Calculated properties

| Compound | Space group | Method | Density of states N(E) averaged over approximately E_F ± 0.2 eV [states/eV per atom] |
|---|---|---|---|
| HfCoSi | R3̄m | optB86b-vdW | 0.387 |